compound; symmetry; system; functional; result
monoclinic Rb2HOBr; P2_1/m; +0.5% strain applied along the [001] axis; hybrid DFT (HSE06); calculated band-gap energy 4.98 eV
triclinic ordered HgI2Br0.5Cl0.5; P1; -; rVV10; enthalpy of formation -0.59 eV atom⁻¹